Computed values

crystal & symmetry & method & remark & result \\
\hline
Pr$_{8}$CoV$_{3}$O$_{16}$(AsO$_{4}$)$_{4}$ & Cm & DFT (r2SCAN) & 4f moments left out & net magnetization 0.00 μB per atom \\
ordered Hf$_{0.5}$Zr$_{0.5}$Ni & Pmc2$_{1}$ & DFT (r2SCAN) & - & average volume per atom 16.3 A^3/atom \\
Cs$_{2}$KGdH$_{6}$ & Fm$\bar{3}$m & hybrid DFT (HSE06) & - & calculated energy band gap 3.56 eV \\
LuTi$_{2}$Ni$_{4}$Pd$_{5}$ & P4/mmm & DFT (r2SCAN) & - & density 10.31 g cm⁻³; signed distance to the hull of all other phases (positive above) 114 meV/atom; cohesive energy E$_{c}$ 4.95 eV atom⁻¹; density of states at the Fermi energy 0.26 per eV per atom \\
Sc$_{2}$SnTe & P4/nmm & DFT (r2SCAN) & - & calculated energy band gap 0.00 eV \\
ordered In$_{2}$Se$_{1.5}$S$_{1.5}$ & I4$_{1}$md & r2SCAN+rVV10 & - & enthalpy of formation -0.71 eV atom⁻¹ \\
weberite-type Y$_{3}$TaO$_{7}$ & C222$_{1}$ & derived from the study of a defect (r2SCAN, against HSE06's band edges), and from the study of self-trapping (r2SCAN, with the carrier's self-interaction removed) & - & ΔE for replacing h⁺ with H⁺ -1.14 eV \\
Cs$_{12}$Bi$_{3}$CuO$_{11}$ & P1 & r2SCAN+rVV10 & - & net magnetization 0.00 μB per atom \\